tetragonal WV4 [I4/m, no. 87] was studied in EV93, where its density of states within about 0.4 eV of the Fermi level equals 1.390 states/eV per atom. Within GAM, tetragonal NbAl [I41/amd, no. 141] is found to have a density of states within about 0.4 eV of the Fermi level of 0.370 states/eV per atom.